According to DFT-r2SCAN, an O atom (bonded to 2 In, 1 Ga and 1 Zn; to 2 In and 1 Ga without the defect; 3.02 Å from the defect) at an O vacancy holding one H (charge -1; as H on metal; the missing O was bonded to 2 In and 1 Ga; nearest metals Zn at 1.5 Å, In at 1.9 Å, Zn at 2.1 Å, Zn at 2.6 Å and Ga at 3.0 Å) in a-InGaZnO4 (cooling rate 270 K/ps) (remark: such values missed their lab check; a learned potential made the glass; metals trap two of the electrons, and in HSE06 such forms are almost never as stable as charge +1; includes a lasting rearrangement of the glass) has a quadrupole coupling C_Q of ¹⁷O of -1.72 MHz and a field-gradient asymmetry η of 0.72.